Calculated properties

| crystal | symmetry | case | method | computed largest eigenvalue gap in the neighborhood of the Fermi level [eV] | computed gap between the highest occupied and lowest unoccupied levels [eV] | net spin magnetic moment per cell [μ_B] | maximum atom-resolved spin moment [μ_B] | lab value |
|---|---|---|---|---|---|---|---|---|
| rock-salt PbSe | Fm-3m | neutral Pb vacancy, 32-atom cell | HSEsol | 0.737 | 0.000 | 2 | 0.091 | undoped PbSe (cubic, Fm-3m): band gap = 0.27 eV (300 K) |